Simulation summary

| Formula | Space group | System | Method | Remark | Highest optical phonon frequency at Γ [cm⁻¹] |
|---|---|---|---|---|---|
| WMo₂S₂Se₄ | Cm | +2.4% [010] uniaxial strain | rVV10 | without LO-TO splitting | 379 |
| Rb₂SeBr₄ | I4/mmm | (110)-plane biaxial strain: -1% | DFT-PBEsol | without LO-TO splitting | 180 |
| LaAuSe₂ | Pnnm | (010)-plane biaxial strain: -4.5% | DFT (r2SCAN) | without LO-TO splitting | 232 |
| ordered AlP₀.₂Sb₀.₈ | R3m | - | DFT (r2SCAN) | without LO-TO splitting | 422 |